DFT results

Q: What does r²SCAN+rVV10 give for H-terminated diamond(100)-(2×1), one H per dimer atom, after adsorption of 4.0 HCl per nm² (1.01 nm² surface cell) (remark: a rebuilt layer, which a real surface needn't reach; from a provisional projection)?
A: The H-C ICOHP (avg.), added H attached to 1 C is -9.25 eV and the avg. H-C bond order from ICOBI, added H on 1 C is 0.90.